Calculated properties

Q: What does r2SCAN meta-GGA give for Hf$_{3}$N$_{3}$P$_{5}$Sn$_{3}$ (space group P$\bar{6}$)?
A: The formation enthalpy is -0.38 eV/atom.